Computed values

Q: What does HSE06+D3 give for 1T-platinum disulfide?
A: The calculated direct band gap is 1.716 eV.